{"formula": "monoclinic hafnia", "case": "nearest-neighbor Ta_Hf–S_O pair, charge 0, spin 1/2, on the O site with 3 Hf at a mean 2.08 Å, about C1 symmetry, nucleus: Ta with 6 O at 2.08 to 2.21 Å and 1 S at 2.32 Å, part of the defect and with the most spin", "xc": "r2SCAN on HSE06 geometries", "net spin within the atom's Voronoi cell [electrons]": 0.628}
{"formula": "amorphous Al2O3 surface at a coverage of 7.2 OH per nm²", "case": "surface Al atom (bonded to 4 O, and to N of the adsorbate; 1.7 Å below the adsorbate-free surface's top heavy atom) beside intact adsorbed Mo(NtBu)2(NMe2)2, adsorbed at an areal density of 0.45/nm²", "xc": "HSE06 ΔSCF on r2SCAN+rVV10 geometries", "remark": "its lab check passed, but had no case like this; one small patch, and a learned potential made the glass; the surface is metastable, as it has a lower form; at best metastable, as a reacted form is lower; a bond of the surface opens", "ΔE_B(Al 2p3/2) relative to the substrate line [eV]": 0.39}
{"formula": "OH-terminated amorphous SiO2 (4.1 OH nm⁻²)", "case": "band of the Si-O stretch of OH bonded to Si (mixed with the motion of the slab's own bonds; the 2nd highest in wavenumber of 3 such; 3 modes per cell) at the reacting site after the step O-H* + O-Ru(C5H5)* → (O)2Ru* + CpH (earlier: RuCp2 binds at O-H and loses Cp as CpH), 1.5 nm² supercell", "xc": "rev-vdW-DF2", "remark": "such values missed their lab check in r2SCAN+rVV10; one small patch, and a learned potential made the glass; the product may have lower forms", "mean harmonic wavenumber weighted by IR intensity [cm^-1]": 934}
{"formula": "niobium mononitride", "sg": "No. 187", "case": "platinum diffusion via vacancies, occupying the Nb lattice site, associated with a missing Nb atom", "xc": "optB86b-vdW on r2SCAN geometries", "remark": "the same calculation in r2SCAN missed its lab check", "E_a for diffusion at constant c_v [eV]": 2.20}
{"formula": "reaction Cu(hfac)2(g) + 4 H2O(g) → Cu(s) + Hhfac(g) + 3 CO2(g) + C2H2(g) + 6 HF(g)", "case": "Hhfac: hexafluoroacetylacetone (enol), hfac: hexafluoroacetylacetonate", "xc": "rev-vdW-DF2", "remark": "this method missed its lab check, putting depositions too far uphill", "electronic reaction energy ΔE_r [eV]": -0.35, "reaction free energy at 200 °C with each gas at 1 bar [eV]": -5.06, "reaction free energy at 300 °C with each gas at 1 bar [eV]": -5.95, "reaction free energy at 400 °C with each gas at 1 bar [eV]": -6.86}
{"formula": "a-InGaZnO4 cooled at a rate of 270 × 10¹² K/s", "case": "O atom (neighbours Ga at 1.84 Å (which has 4 O), In at 2.10 Å (5 O), In at 2.13 Å (6 O)), no defects, quench #8, broadening = 1 eV, energy calibrated to expt. ZnO peak", "xc": "r2SCAN with a full core hole", "remark": "not checked against measurements; a learned potential made the glass", "maximum cross-section σ_max of the 1st of 3 O K-edge absorption peaks [Mb]": 1.00, "O K-edge absorption cross section at the 2nd of 3 peaks [Mb]": 0.62, "O K-edge absorption cross section at the 3rd of 3 peaks [Mb]": 0.69}
{"formula": "perovskite compound PbTiO3", "case": "film orientation: (111), biaxial strain: -2%, space group: Cm, No. 8", "xc": "DFT-LDA", "remark": "not checked against measurements; functionals give different space groups; one mode may be slightly unstable", "total-energy difference (strained minus stress-free cell) [meV per formula unit]": 35.5, "average in-plane stress (tensile positive) [GPa]": -4.8}
{"formula": "monoclinic ZrO2", "sg": "P21/c", "case": "Hf on Zr's site next to interstitial O, charge -1, spin 1/2, about C1 symmetry, nucleus: Hf with 7 O at 2.05 to 2.26 Å, part of the defect, 3.23 Å from the atom with the most spin", "xc": "HSE06 hybrid DFT", "remark": "this charge is never the stable one", "net spin within the atom's Voronoi cell [electrons]": -0.005, "d contribution to the site's PAW-sphere spin magnetisation [electrons]": -0.005}
{"formula": "zircon-type ZrSiO4", "case": "nearest-neighbor V_O–La_Zr pair, charge +2, spin 1/2, about C1 symmetry, nucleus: La with 7 O at 2.28 to 2.44 Å, part of the defect, 4.85 Å from the atom with the most spin", "xc": "r2SCAN on HSE06 geometries", "remark": "the defect's images may have set the spin's place", "net spin within the atom's Voronoi cell [electrons]": 0.005}
{"formula": "silylation channel of the gas-phase Rh(CH2CHCH2)3 + Si2Cl6 reaction leading to Rh(CH2CHCH2)2(SiCl3) + SiCl3CH2CHCH2", "xc": "transition-state theory with Eckart tunneling on ωB97M-V//ωB97X-D3(BJ)", "remark": "not checked against measurements; part of the path wasn't followed, so the barrier may be higher", "log10(k_∞/cm³ molecule⁻¹ s⁻¹) at 100 °C": -31.7, "log10(k_∞/cm³ molecule⁻¹ s⁻¹) at 200 °C": -28.4, "log10(k_∞/cm³ molecule⁻¹ s⁻¹) at 300 °C": -26.3, "log10(k_∞/cm³ molecule⁻¹ s⁻¹) at 400 °C": -24.8}
{"formula": "amorphous Ga2O3", "case": "Ga atom (bonded to 5 O at 1.84 to 2.09 Å), defect-free, quenched sample 6", "xc": "r2SCAN meta-GGA", "remark": "such values missed their lab check; a learned potential made the glass", "gallium-71 quadrupolar coupling C_Q [MHz]": 8.9, "asymmetry parameter η of the electric field gradient tensor": 0.81}
{"formula": "4H-silicon carbide", "sg": "No. 186", "case": "nearest-neighbor Ti_Si–F_C pair, 4H polytype, charge +1, on the C site with 4 Si at 1.88 to 1.90 Å and the Si site with 4 C at 1.88 to 1.89 Å, atom: Ti with 3 C at 1.98 to 2.20 Å and 1 F at 2.14 Å, part of the defect", "xc": "PBEsol ΔSCF on r2SCAN geometries", "remark": "such values missed their lab check, which had only other elements", "Ti 2p core-level binding energy shift relative to substitutional Ti on the Si site in charge state 0 [eV]": 0.24}